DFT-r2SCAN run on Ta2NbAsP2 (Amm2) finished: ΔH_f = -0.93 eV atom⁻¹
LAK run on SrNiAu2 (R3m) (remark: doubtful: it includes the strain energy of another functional's geometry) finished: ΔH_f = -0.33 eV atom⁻¹
PET-MAD-S 1.6 (machine-learned potential) run on HfTiMo2Si4 (Pm) (remark: doubtful: it relaxed to a cell whose proportions differ from the given one's by over 8%) finished: ΔH_f = -0.54 eV atom⁻¹
DFT-PBEsol run on Fe4SiGe3 (Im-3m) finished: ΔH_f = -0.21 eV atom⁻¹
PET-MAD-S 1.6 (machine-learned potential) run on BaCa3Pb8 (R32) finished: ΔH_f = -0.26 eV atom⁻¹
DFT-HSE06 run on Y2ZrP3 (I4/mmm) finished: ΔH_f = -1.72 eV atom⁻¹
optPBE-vdW run on Sc2SeTe (R3m) finished: ΔH_f = -1.32 eV atom⁻¹
DFT-HSE06 run on YPdCd4 (F-43m) finished: ΔH_f = -0.26 eV atom⁻¹
DFT-r2SCAN run on SrIrRhO6 (P312) finished: ΔH_f = -1.38 eV atom⁻¹
RPA@PBEsol run on NiRu3Co4 (C222) (remark: doubtful: it includes the strain energy of another functional's geometry) finished: ΔH_f = 0.14 eV atom⁻¹
MS-PBEl run on CdSnS2 (P4/mmm) finished: ΔH_f = -0.35 eV atom⁻¹
RPA@r²SCAN run on YV2Ge2 (I4/mmm) finished: ΔH_f = -0.64 eV atom⁻¹